| Crystal | System | Functional | Remark | net growth per cycle of ruthenium at a deposition temperature of 100 °C [atoms/nm²] |
|---|---|---|---|---|
| thermal ALD cycle RuH2(PF3)4 / purge / H2O / purge for Ru on Ru(0001) | doses: 10 Pa for 2 s then 100 Pa for 10 s, with 5 s purges | a mean-field microkinetic model on optB88-vdW//rev-vdW-DF2 (worse than guessing on published processes) | this model missed its lab check; no growth of Ru; that may be false, as this functional puts deposition too far uphill | 0.15 |